Simulation summary

crystal, space group, functional, real permittivity ε′ at 633 nm, imaginary relative permittivity (2nk) at 633 nm
LaMg4Si2, "P4_2/mnm, tetragonal", r²SCAN, -1.8, 21
Hf3Rh4Ag, R-3m, r²SCAN, 2.7, 14
La2Pd5Au12, "R-3m, rhombohedral", r²SCAN, -1.8, 19
V3MoFe2, "P4/mmm, tetragonal", r²SCAN, 5.2, 29
Mg2Hf2Zr, "I4/mmm, tetragonal", r²SCAN, -8.7, 23
BiGe5Te4, I4/mmm, r²SCAN+rVV10, -38, 32
TbPdSb2, P4/nmm, r²SCAN, -5.7, 9.6
Y2ScHfAs4, "P2/m, monoclinic", r²SCAN, 10, 8.8